Crystal	Space group	Case	Method	Remark	Result
isolated system of one neutral beryllium atom and one neutral cadmium atom	-	lowest electronic state found	scalar-relativistic r²SCAN	-	relative energy E_rel of the second-lowest vs. the lowest electronic configuration found at 1.3 Å 0.66 eV; relative energy E_rel of the second-lowest vs. the lowest electronic configuration found at 1.4 Å 0.58 eV; relative energy E_rel of the second-lowest vs. the lowest electronic configuration found at 1.5 Å 0.47 eV; relative energy E_rel of the second-lowest vs. the lowest electronic configuration found at 1.6 Å 0.34 eV; relative energy E_rel of the second-lowest vs. the lowest electronic configuration found at 1.8 Å 0.03 eV; relative energy E_rel of the second-lowest vs. the lowest electronic configuration found at 2 Å 0.31 eV
InGaZnO4	P2/m	Cr on Ga's site, with its cations ordered, in its lowest form at each charge	hybrid DFT (HSE06)	not checked against measurements	ΔV_rel (q = +1, E_F = E_V) 0.7 Å3; charge-state +1 relaxation volume, Fermi level pinned to the conduction band edge 4.4 Å3